r2SCAN shifted to the HSE06 gap predicts that Rb3AcV2O8 (space group P-3m1, trigonal) has a static refractive index n(0) of 1.80, a high-frequency dielectric constant of 3.22, a 589 nm refractive index of 1.83, a long-wavelength birefringence of 0.053, an optical birefringence at 589 nm of 0.056 and an Abbe number (νd) of 31.

r2SCAN+U shifted to the HSE06 gap gives Na2CdMoF8 (space group C2/m, monoclinic) a static refractive index n(0) of 1.51, a high-frequency dielectric constant of 2.29, a 589 nm refractive index of 1.53, a long-wavelength birefringence of 0.063, an optical birefringence at 589 nm of 0.070 and a photon energy at which the direct absorption coefficient reaches 1 μm⁻¹ of 5.29 eV.

r2SCAN shifted to the HSE06 gap + spin-orbit coupling predicts that Ag2Pb3Br8 (space group C2/m, monoclinic) has a static refractive index n(0) of 2.21, a high-frequency dielectric constant of 4.88, a 589 nm refractive index of 2.35, a long-wavelength birefringence of 0.085, an optical birefringence at 589 nm of 0.104 and an Abbe number (νd) of 11.

r2SCAN+rVV10 shifted to the HSE06 gap predicts that Sr2SbI (space group R-3m, rhombohedral) has a static refractive index n(0) of 2.44, a high-frequency dielectric constant of 5.94, a 589 nm refractive index of 2.97, a long-wavelength birefringence of 0.033, an optical birefringence at 589 nm of 0.263 and a photon energy at which the direct absorption coefficient reaches 1 μm⁻¹ of 2.02 eV.

r2SCAN+U shifted to the HSE06 gap gives LiCrW2O8 (space group C2/c, monoclinic) a static refractive index n(0) of 2.22, a high-frequency dielectric constant of 4.93, a 589 nm refractive index of 2.29, a long-wavelength birefringence of 0.125, an optical birefringence at 589 nm of 0.139 and an Abbe number (νd) of 24.

r2SCAN shifted to the HSE06 gap gives CsMgVO4 (space group P21/m) a static refractive index n(0) of 1.68, a high-frequency dielectric constant of 2.83, a 589 nm refractive index of 1.71, a long-wavelength birefringence of 0.100, an optical birefringence at 589 nm of 0.107 and an Abbe number (νd) of 32.

r2SCAN shifted to the HSE06 gap predicts that BiGaGeO5 (space group C2/c, monoclinic) has a static refractive index n(0) of 2.10, a high-frequency dielectric constant of 4.41, a 589 nm refractive index of 2.16, a long-wavelength birefringence of 0.053, an optical birefringence at 589 nm of 0.053 and an Abbe number (νd) of 26.

r2SCAN+rVV10 shifted to the HSE06 gap gives NbOIBr (space group C2, monoclinic) a static refractive index n(0) of 2.53, a high-frequency dielectric constant of 6.38, a 589 nm refractive index of 3.01, a long-wavelength birefringence of 0.435, an optical birefringence at 589 nm of 0.975 and a photon energy at which the direct absorption coefficient reaches 1 μm⁻¹ of 2.07 eV.